{"formula": "MnCo2Al", "sg": "Fm-3m", "xc": "r²SCAN", "bulk modulus B0 [GPa]": 195}
{"formula": "Hf4TlGaN2", "sg": "P-6m2", "xc": "PET-OMat-S (machine-learned potential)", "bulk modulus B0 [GPa]": 144}
{"formula": "carbon ditelluride (CTe2)", "sg": "#205", "xc": "r2SCAN+rVV10", "bulk modulus B0 [GPa]": 8}
{"formula": "LaO2", "sg": "#225", "xc": "AM05", "remark": "doubtful: the cell is unstable against strain in DFT", "bulk modulus B0 [GPa]": 121}
{"formula": "Co3Sc4", "sg": "#166", "case": "on the lattice of Sc4Ir3", "xc": "PBEsol", "bulk modulus B0 [GPa]": 62}
{"formula": "Li2AgNaRb4Te4", "sg": "#121", "xc": "r²SCAN", "bulk modulus B0 [GPa]": 20}
{"formula": "Zn5HgTe6", "sg": "P1", "xc": "Stillinger-Weber (force field)", "remark": "doubtful: it relaxed to a cell whose proportions differ from the given one's by over 8%", "bulk modulus B0 [GPa]": 83}
{"formula": "Cr2Fe", "sg": "Cmcm", "xc": "PET-OMat-S (machine-learned potential)", "bulk modulus B0 [GPa]": 162}
{"formula": "Pt5Y2P2", "sg": "#123", "xc": "PET-OMat-S (machine-learned potential)", "bulk modulus B0 [GPa]": 155}
{"formula": "GaCuClBr3", "sg": "#1", "xc": "PBEsol", "bulk modulus B0 [GPa]": 8}
{"formula": "Al3Ag7", "sg": "#12", "xc": "EAM (force field)", "bulk modulus B0 [GPa]": 99}
{"formula": "NiAg3", "sg": "#123", "xc": "EAM (force field)", "bulk modulus B0 [GPa]": 111}
{"formula": "Zn5STe4", "sg": "#82", "xc": "Stillinger-Weber (force field)", "bulk modulus B0 [GPa]": 70}
{"formula": "Ti3Ta2N4", "sg": "C2/m", "case": "at 4 GPa", "xc": "PBEsol", "bulk modulus B0 [GPa]": 301}
{"formula": "Ag5Sc", "sg": "#12", "xc": "PBEsol", "bulk modulus B0 [GPa]": 110}
{"formula": "SnPbAl2Rb2", "sg": "#99", "xc": "MACE-MPA-0 (machine-learned potential)", "bulk modulus B0 [GPa]": 17}